First-principles data

crystal, space group, system, theory, remark, ⁶⁷Zn isotropic hyperfine interaction A_iso [MHz], axial component (A∥ − A_iso)/2 of the ⁶⁷Zn hyperfine tensor [MHz]
wurtzite ZnO, P63mc, "Si on Zn's site next to a vacancy of Zn, charge +1, spin 1/2, about C1 symmetry, nucleus: Zn with 4 O at 1.97 to 1.98 Å, 3.56 Å from the atom with the most spin", r2SCAN on HSE06 geometries, the isotropic part lacks core polarization, -3.69, -0.40
monoclinic InGaZnO4, "P2/m, No. 10", "Mn substitutional on Ga (Mn_Ga), Ga and Zn ordered in rows, charge +2, spin 1, about Cs symmetry, nucleus: Zn with 4 O at 1.95 to 2.12 Å, 3.38 Å from the atom with the most spin, mean of 2 alike", DD-PBE0 on HSE06 geometries, the isotropic part lacks core polarization, 2.68, -0.24